DFT results

trigonal Sn3As2S6 (10-11) in P-3 (d_slab = 13.2 Å) was studied in HSE06 hybrid DFT, where its electron affinity (EA) equals 3.31 eV. Within DFT (PBEsol), Ba2Ca2SbBiS in I4mm is found to have an average electron effective mass of 0.16 m₀. cubic Ba2UCoO6 in Fm-3m was studied in PBEsol+U (remark: doubtful), where its density of states N(E) averaged over approximately EF ± 0.4 eV equals 0.377 states/eV per atom and its spin polarisation near the Fermi level equals -99.39 %. Within r2SCAN meta-GGA, palladium-site nickel (Ni_{Pd}) in tetragonal HfZr2Pd in P4/mmm (1/8 substitution) is found to have a unit-cell parameter a of 3.270 angstrom, a lattice parameter c of 7.609 angstrom, an average distance from the dopant site to its 8 nearest neighbors of 2.851 angstrom and a lattice volume change on a per-atom basis of -0.615 %.